DFT results

When ScGe2SbSe5 in P3m1, no. 156 is calculated with rVV10, the volume is 26.0 Å³/atom.
When AgCu2Sn in I-4m2, no. 119 is calculated with LDA (VWN), the density of states within about 0.2 eV of the Fermi level is 0.286 states/eV per atom and the mean Fermi velocity is 9.295 10⁵ m/s.